Calculated properties

Q: What does optB88-vdW give for RuPd2Co3Si3 in Amm2?
A: The magnetization M is 0.24 μB/atom.

Task: estimate the r²SCAN result for CoPd in P-6m2.
Answer: magnetization M 1.15 μB/atom
Measurements on CoPd (Fm-3m) find a saturation moment per atom of 1.16 μB (extrapolated to 0 K and infinite field, magnetic induction).